- orthorhombic GaAl2PAs2 [Immm], (001)-oriented surface, 11.3 Å film: r2SCAN workfunction 4.67 eV
- hexagonal HfAgZn [P-62m], (10-10)-oriented surface, 20.1 Å film: HSE12s workfunction 4.12 eV
- trigonal Mn2Rh3Sb [P-3m1], (10-10)-oriented surface, 11.3 Å film: HSEsol workfunction 4.28 eV
- monoclinic Zr2Ta2WC5 [C2/m], (100)-oriented surface, 4.6 Å film: r2SCAN+SOC workfunction 4.73 eV
- tetragonal CaFeC [P4/nmm], (100)-oriented surface, 12.0 Å film: mBEEF workfunction 3.39 eV
- monoclinic Mn2Ni4Zn3 [C2/m], (001)-oriented surface, 14.7 Å film: HISS (remark: doubtful) workfunction 4.02 eV
- tetragonal Y4Al2O [I4/mmm], (100)-oriented surface, 9.1 Å film: r2SCAN+rVV10 workfunction 3.06 eV
- C14 TiCr2 [P63/mmc], (10-10) surface, 12.5 Å film: r2SCAN+rVV10 workfunction 4.10 eV